Calculated properties

[r2SCAN] Al6CoFe5 (P2/m): E_f = -0.2 eV per atom
[HSE06] CLi25N23Zr12 (Cm): calculated band gap Eg = 2.4 eV
[r2SCAN+D4] Ga2GeSe4 (P-3m1), (0001) surface plane: ionization energy = 4.9 eV
[HSE06] Cs2SnTe3 (C2/m): calculated smallest direct gap = 1.73 eV, bandgap calculated with spin–orbit coupling (SOC) = 1.51 eV
[r2SCAN+rVV10] Bi6InMg8 (R-3), (11-26) surface plane: specific surface energy = 0.5 J/m2
[r2SCAN] Na3Er2IrS6 (C2/m), (131) surface (remark: 4f levels left out): ionization energy = 4.5 eV
[r2SCAN] Li6Nb7O14 (P63/m), (0001) surface plane: r2SCAN-calculated energy of nondissociative adsorption of H2O = -0.91 eV
[r2SCAN+rVV10] PbZn(BO3)2 (R-3): calculated band gap Eg = 1.9 eV
[r2SCAN] AsOsPSi (Pnma), (201) surface plane: specific surface energy = 1.6 J/m2
[r2SCAN+rVV10] AsTc2V (Fm-3m), (111) surface plane: specific surface energy = 2.5 J/m2
[rev-vdW-DF2] ordered W1.5Mo1.5Te4 (R-3): magnetic moment per atom = 0.0 Bohr magnetons per atom
[r2SCAN] GaGePt2 (Pmc21): crystal density = 13.68 g/cm³, E_compound − E_competing phases = -25 meV per atom, cohesive energy (E_coh) = 5.14 eV per atom, DOS at the Fermi level = 0.21 per eV per atom
[HSE06] Ag3LaO6 (P21/m): calculated smallest direct gap = 2.56 eV
[r2SCAN] As2CdMgZn (P21/m): calculated smallest direct gap = 0.82 eV
[r2SCAN+U+rVV10] Cu9O10 (P-1): modulus of rigidity = 48 GPa, Young's modulus of elasticity = 130 GPa
[PBEsol] B20Pb2Sc4Zr7 (P-6m2): mean atomic volume = 11 Å³ per atom
[r2SCAN] Eu2HoTaO6 (P21/c) (remark: 4f moments left out): maximum local magnetic moment = 6.65 Bohr magnetons, μ_0M_s = 0.00 T, min(E_non-FM) − EFM = -3 meV per magnetic atom
[r2SCAN] As4Rh7Ru (P-43m): modulus of rigidity = 74 GPa, Young's modulus of elasticity = 199 GPa
[r2SCAN+rVV10] HgS4Ta2 (Pmm2): magnetic moment per atom = 0.0 Bohr magnetons per atom
[a hydrogen-like model (on r2SCAN's band mass)] α-LiFeO2-type lithium indium oxide, H_i (remark: a hydrogen-like estimate): donor transition level below the conduction band minimum = 0.01 eV, deepest defect level measured from the nearest band edge = 0.01 eV
[r2SCAN] CaMg17Y (R3m): crystal density = 1.94 g/cm³, E_compound − E_competing phases = 14 meV per atom, cohesive energy (E_coh) = 1.89 eV per atom, DOS at the Fermi level = 0.42 per eV per atom
[r2SCAN] AlCa3S8ScSi (Pc): bulk modulus B0 = 50 GPa
[r2SCAN] Ca5Cu4AuN5 (P42/m): E_f = -0.6 eV per atom
[r2SCAN] Ba4ZnO (P4/nmm) (remark: the magnetic order is undecided): maximum local magnetic moment = 0.11 Bohr magnetons, μ_0M_s = 0.01 T, absolute spin polarisation at the Fermi level = 8 %